DFT results

[TASK] SiO2 on Si0.75Ge0.25(001) strained to Si, Si dangling bond (backed by two Si and one Ge, a model of the Pb1 centre) with added S near the interface, 1.0 Å into the Si0.75Ge0.25 from interface 1 (remark: one site in one model; a lower structure may be missing; the passivant also bonds to other atoms; its rebonding leaves an atom further out short of a bond; its depth differs with its charge; the same calculation in HSE06 missed its lab check): transition level above valence band of Si0.75Ge0.25 (0/-1) = 0.65 eV